Calculated properties

| Formula | Symmetry | System | Theory | Atomic volume [Å^3/atom] |
|---|---|---|---|---|
| AlBi₂N₃ | P-3m1 | at a pressure of 3 GPa | PBE | 13.8 |